Calculated properties

When ScZrSn (space group I4mm) is calculated with PET-OMat-S (machine-learned potential), the lowest Γ-point phonon frequency excluding acoustic modes (imaginary reported as negative) is 145.7 1/cm.
We ran r²SCAN on Sr3Zn3BiAs2H3 (space group R3) and found that its directional harmonic mean hole mass ⟨1/m_h*⟩⁻¹ is 0.807 mₑ, its highest zone-center phonon frequency of the computed cell is 1263 1/cm and its alloy formation enthalpy from the P3m1 parent compounds SrZnBiH and SrZnAsH is 10.07 meV/atom.
When Bi2S2Se (space group R-3m) is calculated with LDA, the electron band mass is 0.17 mₑ.
We ran EV93 on SrGa2S4 (space group I422) and found that its directional harmonic mean hole mass ⟨1/m_h*⟩⁻¹ is 0.980 mₑ.
When Zr3S2Se4 (space group P-3m1) (+2% biaxial strain in the (0001) plane) is calculated with rVV10 (remark: without LO-TO splitting), the maximum zone-center phonon frequency (no LO-TO splitting) is 290 1/cm.
When MgCd2BeS4 (space group Pm) is calculated with PBEsol, the theoretical E_g is 1.9 eV.
When La2W4SiGe3C2 (space group I4mm) (-1.6% uniaxial strain along [110]) is calculated with PBEsol (remark: without LO-TO splitting), the maximum zone-center phonon frequency (no LO-TO splitting) is 803 1/cm.
When BBr3 (space group P63/m) is calculated with r²SCAN+D3(BJ), the lowest Γ-point phonon frequency excluding acoustic modes (imaginary reported as negative) is 30.19 1/cm.